DFT results

| Compound | Symmetry | Method | Remark | Alloy formation enthalpy from the I4/mmm parent compounds CsNa2CuS2 and RbNa2CuS2 [meV atom⁻¹] |
|---|---|---|---|---|
| CsCu2Na4RbS4 | Cmmm, #65 | DFT (PBEsol) | doubtful: the cell and its end members may not have kept one structure | 0.445 |